Crystal  Symmetry  Case  Theory  Remark  Magnetic moment [μB/atom]
Fe6GaIn  P4/mmm  -  WC  -  1.77
ScBi3Fe2O9  C2/m  -  HSE  -  0.67
AuCu3-type uranium trialuminide  -  +2.25% axial strain along [001] at fixed cross-section  PBEsol+SOC  not the ground state  0.45
Co11Si5  Pm-3m  -  HISS  -  0.70
ScHf2Fe9  R-3m  -4.5% axial strain along [0001] at fixed cross-section  GGA-PBEsol  -  0.96
SrTiNiAs2  C2  -  r²SCAN  -  0.06
Sr2MnGa2O6  R-3m  under 5 GPa pressure  LDA  -  0.27
Y2CoNi3Si4  P-4m2  +1% biaxial strain in the (100) plane  GGA-PBEsol  -  0.05
GdCu2Al3  P6/mmm  -  HSE  -  1.20
Fe3Mo  Pm-3n  -  WC  doubtful  1.39
CoPt2  I4/mmm  +2% (001) biaxial strain  LDA  -  0.85
Pd4FeNi4  I4/mmm  -  HSE12s  -  0.88
CoPd4In5  P4/mmm  -  MS-B86bl  -  0.11
CrAu2  Pnma  -  vdW-DF  not the ground state  1.34
Fe3Co2Pt6Ni  Amm2  -  OFR2  -  1.30
molybdenum diphosphide  Pa-3  -  GGA-PBEsol  -  0.63